Calculated properties

r2SCAN ΔSCF on HSE06 geometries run on SiO2 on Si(110) (model 2), Si atom (bonded to 1 O at 1.67 Å and 3 Si at 2.34 to 2.43 Å; 3.1 Å into the Si from the interface) in a stack (remark: atoms' shifts narrowly missed their lab check; one small model of the interface; the frozen core made Si's shifts 12% too large in test molecules) finished: ΔBE(Si 2p) vs. the mean in the Si interior = 1.01 eV
r2SCAN ΔSCF run on c-silicon, substitutional Nb (NbSi), charge +1, atom: Si with 4 Si at 2.36 to 2.43 Å and 1 Nb at 3.12 Å, 3.1 Å from the defect (remark: such values missed their lab check; one k-point can split like atoms by about 0.3 eV; the frozen core may make Si's shifts 10 to 20% too large) finished: Si 2p core-level shift relative to the perfect crystal = 0.44 eV, initial-state contribution to the Si 2p core-level shift relative to the perfect crystal = 0.52 eV, screening contribution to the Si 2p binding-energy shift with respect to the pristine crystal = -0.08 eV